With HSE06, we obtain for an N atom (bonded to 1 F at 1.40 Å and 2 Si at 1.73 Å; bonded to the added F; 1.9 Å into the amorphous SiO2 from the interface) at an N dangling bond (backed by two Si) with added F (charge 0; 2.1 Å into the amorphous SiO2 from the interface) in a stack of nitrided SiO2 on Si(001) (remark: one small model of the interface) a ground-state IAO charge of N of -0.61 e.
Calculations on an added N atom (bonded to 1 Si at 1.63 Å, 1 Hf at 2.05 Å and 1 Zr at 2.06 Å; 0.3 Å into the orthorhombic Hf0.5Zr0.5O2 from the interface) at an O vacancy with added N (charge -1; 0.3 Å into the orthorhombic Hf0.5Zr0.5O2 from the interface) in a stack of layer of (100)-oriented o-Hf0.5Zr0.5O2 with an amorphous SiO2 underlayer with HSE06 (remark: one small model of the interface; the alloy is an ordered stand-in) yield a ground-state IAO charge of N of -1.01 e.
With HSE06, we obtain for an N atom (bonded to 3 Ga at 1.85 Å; 2.1 Å from the defect's centre; 3.5 Å into the GaN from the interface at the N face (000-1) of GaN) at a Ga vacancy (charge -2; spin moment 1 μB; 4.2 Å into the GaN from the interface at the N face (000-1) of GaN) in a stack of Al2O3 on (0001)-oriented GaN (remark: one small model of the interface; the glass has partly ordered) a ground-state IAO charge of N of -0.91 e.